At the SevenNet-0 (machine-learned potential) level, cubic BaCa3Ti4O12 [Im-3m] (remark: doubtful: the cell and its end members may not have kept one structure) shows an alloy formation enthalpy from the Pm-3m parent compounds BaTiO3 and CaTiO3 of 8.500 meV per atom.